{"compound": "Ba3Sc2Bi4(010) surface", "space_group": "No. 12", "system": "4.9-Å-thick slab", "method": "DFT (PBEsol)", "mean NN distance [angstrom]": 2.997, "slab thickness between the outermost nuclei [angstrom]": 3.638, "separation of the closest pair of atoms [angstrom]": 2.761}